Calculated properties

Within r2SCAN meta-GGA, rhombohedral Sc₈NSe₄S₃ (R3̄m, No. 166) is found to have a free-carrier plasma frequency of 2.71 eV, an rms band velocity at the Fermi level of 3.35 ×10⁵ m/s, a λ × ρ0 of 25.1 ×10⁻¹⁶ Ω m², a lowest free-carrier plasma energy of 2.00 eV, a largest principal plasma frequency of 3.00 eV and a ρ0λ along the best axis of 21.0 ×10⁻¹⁶ Ω m².

LaNiF5 (C2/c) was studied in r2SCAN+U, where its electron effective mass mn* (density of states) equals 22 m_e, its effective density of states in the conduction band at 300 K equals 2.6e+21 cm⁻³, its E(next same-spin CB) − E(lowest CB) equals 0.18 eV, its effective mass of holes equals 39 m_e, its valence band DOS mass equals 23 m_e and its VB effective density of states at 300 K equals 2.8e+21 cm⁻³.